DFT results

1. Ge$_{2}$Si$_{3}$C$_{3}$Sn$_{2}$ (#156): rev-vdW-DF2 lattice parameter a 3.318 Å, cell parameter along the c axis 17.75 Å, ρ$_{calc}$ 4.933 g/cm^3, mean distance to the closest neighbouring atom 2.078 Å